## CaPtAs (space group P-6m2), neutral As vacancy, 24-atom cell, from the pure elements
AM05 results
remark: doubtful: it includes the strain energy of another functional's geometry
formation energy: 3.09 eV

## IrCaB (space group C2/m, monoclinic), Sr dopant on a Ca site, site fraction 1/12
GGA-PBEsol results
substitution energy: 0.10 eV